Computed values

Ta<sub>2</sub>PdSe<sub>5</sub> [Cmcm]; HSE; theoretical least direct gap: 0.09 eV; theoretical band gap with spin-orbit coupling: 0.11 eV; theoretical least direct gap with spin-orbit coupling: 0.13 eV
yttrium thiophosphate [I4<sub>1</sub>/acd]; HSE; theoretical least direct gap: 3.23 eV; theoretical band gap with spin-orbit coupling: 3.20 eV